WReO6 (space group P4/mmm, tetragonal); LDA (VWN); computed band-gap energy 0.00 eV
KAlHf2O6 (space group Fm-3m); DFT-PBEsol; computed band-gap energy 0.00 eV